Computed values

## germanium at the [1-10] tilt Σ3 (112) symmetric coincidence-site-lattice grain boundary in BCC W, energetically preferred site, 0.74 nm² of boundary area per solute atom
r2SCAN results
closest Ge-W separation at the solute atom: 2.70 Å
Q_Bader(Ge solute): -0.47 e
Voronoi volume of the Ge solute: 16.2 Å3